Calculated properties

CaMnHf2N4 (Cmcm) by DFT-HSE06 => computed band gap 0.7 eV
triclinic Mn$_3$S$_4$ (P$\bar{1}$) by r²SCAN shifted to the HSE06 gap => refractive index at long wavelengths 3.44, electronic permittivity 11.9, refractive index at 589 nm 2.85, birefringence at long wavelengths 0.919, birefringence at 589 nm 0.462, onset of direct absorption at 1 per μm 1.21 eV
orthorhombic KBa$_2$PaSe$_5$ (Immm) by r²SCAN+rVV10 => energy above hull 66 meV/atom, cohesive energy 4.76 eV/atom, density 4.81 g/cm³, formation energy with spin-orbit coupling -1.909 eV/atom
BaSrPd2In4 (Amm2) by DFT-r2SCAN => field gradient Vzz (Ba) 7.17 ×10²¹ V/m², field gradient's asymmetry (Ba) 0.23, quadrupole coupling size (Ba) 40.9 MHz, highest NQR line (Ba) 20.6 MHz, field gradient Vzz (Sr) 5.90 ×10²¹ V/m², field gradient's asymmetry (Sr) 0.79
monoclinic Ra$_2$GaGeN (P2$_1$/m) by DFT-HSE06 => computed band gap 0.5 eV
monoclinic Sr$_2$BiCuO$_6$ (C2/m) by DFT-r2SCAN => hole mass (along b) 0.99 m_e, hole mass (at 7° from the normal to the ab plane) 1.9 m_e, hole mass (at 7° from a) 4.2 m_e
FrNbS4 (C2/c) by r²SCAN+rVV10 => volume 34 Å³/atom
Mg2Ga7 (P-31m) by DFT-r2SCAN => reflectance (450 nm) 82 %, reflectance (550 nm) 77 %, reflectance (633 nm) 80 %, reflectance (650 nm) 80 %
rhombohedral GdCrF$_6$ (R$\bar{3}$) by r²SCAN+U => mean Bader charge (Gd) 2.39 e, mean Bader charge (Cr) 2.09 e, mean Bader charge (F) -0.75 e
monoclinic TaNb$_2$W (P2/m) by DFT-r2SCAN => nearest neighbours (Nb–Nb) 2.78 Å, nearest neighbours (Ta–W) 2.79 Å
trigonal Ni$_2$PdTe$_6$ (P$\bar{3}$1m) by r²SCAN+rVV10 => shear modulus 27.3 GPa, Young's modulus 70.7 GPa, Poisson ratio 0.30, density 7.84 g/cm³, hydrostatic bulk modulus 52.2 GPa, universal anisotropy index 1.7
monoclinic Rb$_3$CeU$_2$Se$_6$ (C2/m) by r²SCAN+rVV10 => hole mass (along b) 2.5 m_e, hole mass (along a) 2.5 m_e
monoclinic Y$_3$Ni$_4$Cu$_2$ (C2/m) by DFT-r2SCAN => mean Bader basin volume (Y) 16.0 Å³, mean Bader basin volume (Ni) 17.6 Å³, mean Bader basin volume (Cu) 16.9 Å³
orthorhombic Er$_2$Ni$_2$Pb (Cmmm) by DFT-r2SCAN => states at the Fermi level per eV per atom of its element (Er 5d) 0.50, states at the Fermi level per eV per atom of its element (Ni 3d) 0.45, states at the Fermi level per eV per atom of its element (Pb 6s) 0.039, states at the Fermi level per eV per atom of its element (Pb 6p) 0.50
monoclinic Ni$_6$CuZn$_2$ (C2/m) by DFT-r2SCAN => elastic constant (C11) 299 GPa, elastic constant (C12) 159 GPa, elastic constant (C13) 111 GPa, elastic constant (C22) 252 GPa, elastic constant (C23) 160 GPa, elastic constant (C33) 301 GPa
Na2MgSiO4 (Pna21) by DFT-HSE06 => computed least direct gap 5.67 eV, computed band gap with spin-orbit coupling 5.65 eV
tetragonal Sc$_3$MgRh$_2$ (P4/mmm) by DFT-r2SCAN => unscreened plasma energy of free electrons 4.16 eV, least unscreened plasma energy over polarisations 3.61 eV, lowest plasmon 11.31 eV, plasmonic quality −ε1/ε2 at 633 nm 0.31, sunlight absorbed by an opaque piece 43 %, daylight through a 10 nm film 41 %
Li2CdGeF8 (Cmmm) by DFT-r2SCAN => hole mass (along b) 0.79 m_e, hole mass (along c) 3.5 m_e
Ba4OI6 (P63mc) by DFT-HSE06 => computed least direct gap 5.01 eV, computed band gap with spin-orbit coupling 4.64 eV, computed least direct gap with spin-orbit coupling 4.75 eV
tetragonal TiV$_4$Mn$_5$ (P4/mmm) by DFT-r2SCAN => absorption of a small sphere in water (400 to 700 nm) 10 μm²/μm³, absorption of a small sphere in water (700 to 1350 nm) 5.4 μm²/μm³
tetragonal SrLaAlO$_4$ (SLAO) (I4mm) by DFT-r2SCAN => gap slope with pressure -8.1 meV/GPa, computed gap slope with log volume 1.30 eV, computed least direct gap slope with log volume 0.88 eV, hydrostatic bulk modulus 161 GPa
orthorhombic ScCo$_2$Al (Pmma) by DFT-r2SCAN => mean Bader basin volume (Sc) 11.5 Å³, mean Bader basin volume (Co) 15.6 Å³, mean Bader basin volume (Al) 17.1 Å³
triclinic ZnIn$_3$AsSe$_4$ (P1) by DFT-HSE06 => computed least direct gap 1.67 eV, computed band gap with spin-orbit coupling 1.57 eV
ZnCN2 (I-42d) by DFT-r2SCAN => electrons per atom (filled shells, Zn 3d) 9.9, band centre from the valence band top (filled shells, Zn 3d) -5.12 eV, electrons per atom (filled shells, C 2p) 1.9, band centre from the valence band top (filled shells, C 2p) -4.90 eV, electrons per atom (filled shells, N 2p) 4.2, band centre from the valence band top (filled shells, N 2p) -3.80 eV
monoclinic Li$_3$Pb$_2$NpS$_6$ (C2/m) by DFT-r2SCAN => magnetic moment 0.0 μB/atom
rhombohedral BiAuS$_2$ (R$\bar{3}$m) by r²SCAN + spin-orbit coupling => valence spin splitting 0.00 meV, valence spin splitting coefficient α 0.00 eV Å, conduction spin splitting 0.00 meV, conduction spin splitting coefficient α 0.00 eV Å
tetragonal LaMg$_4$Ga$_2$ (P4$_2$/mnm) by DFT-r2SCAN => colour CIELAB (L*) 84, colour CIELAB (a*) 1, colour CIELAB (b*) 2, colour CIELAB (C*) 3
tetragonal ordered Rb$_{0.5}$K$_{0.5}$FeP (P4mm) by r²SCAN+rVV10 => states at the Fermi level 0.53 per eV per atom
CoAsTe (Pmn21) by DFT-r2SCAN => electrons per atom (filled shells, Te 5s) 1.8, band centre from the Fermi level (filled shells, Te 5s) -12.34 eV, electrons per atom (filled shells, Te 5p) 4.1, band centre from the Fermi level (filled shells, Te 5p) -4.28 eV
hexagonal NbMnGe (P$\bar{6}$2m) by DFT-r2SCAN => electrons per atom (filled shells, Ge 4p) 3.1, band centre from the Fermi level (filled shells, Ge 4p) -3.77 eV
tetragonal Y$_3$RuZn$_2$ (P4/mmm) by DFT-r2SCAN => states at the Fermi level per eV per atom of its element (Y 4d) 0.81, states at the Fermi level per eV per atom of its element (Ru 4d) 0.46, states at the Fermi level per eV per atom of its element (Zn 3d) 0.016
tetragonal EuYTl$_2$ (P4/mmm) by DFT-r2SCAN => volume 29 Å³/atom